Compound; System; Functional; Remark; net Ir GPC at 100 °C [atoms/nm²]
thermal ALD of Ir on Ir(211) using CpIr(1,3-butadiene) and HCOOH; doses: 10 Pa for 2 s then 100 Pa for 10 s, with 5 s purges; a mean-field microkinetic model on optB88-vdW//rev-vdW-DF2 (worse than guessing on published processes); "this model missed its lab check; every site acts as a step edge in the model; the precursor already loosens a ligand as it lands; the model has no sink for the precursor's carbon, so any that stays limits growth; no growth of Ir, with solid C favoured; that may be false, as this functional puts deposition too far uphill"; 0.024